[HSE12s] 2H-Au, +1% uniaxial strain along [11-20] (remark: doubtful: the k-mesh, or the interpolation on it, may be too coarse; without LO-TO splitting): top zone-centre optical mode = 140 cm-1
[rev-vdW-DF2] Li2SnSTe2 (space group P3m1): near-Fermi-level density of states (DOS, window half-width ≈ 0.2 eV) = 0.549 states/eV per atom
[r²SCAN] RbKAuAs (space group Ama2), at 1.5 GPa: unit-cell parameter a = 6.187 Å, cell length b = 7.618 Å, cell parameter along the c axis = 9.993 Å, theoretical density = 5.590 g/cm3, average nearest-neighbor distance ⟨dNN⟩ = 2.940 Å, shortest Au nearest-neighbour distance = 2.499 Å
[HSE06] Cu2AgAu (space group P2/m), on the lattice of Pd2AgAu: calculated energy band gap = 0.0 eV